Computed values

Within r2SCAN+U, Be2MnO3 [Pna21] is found to have a shear modulus G of 89 GPa and an E of 230 GPa.